DFT results

1. Ba₄Fe₂MoO₁₂W (C2, No. 5): r2SCAN+U average self-force constant of Ba 107 N/m, average self-force constant of Fe 138 N/m, average self-force constant of W 604 N/m, average self-force constant of Mo 539 N/m, average self-force constant of O 177 N/m
2. Rb2CuVS4 (Fddd): r2SCAN+rVV10 average self-force constant of Rb 30 N/m, average self-force constant of Cu 98 N/m, average self-force constant of V 397 N/m, average self-force constant of S 138 N/m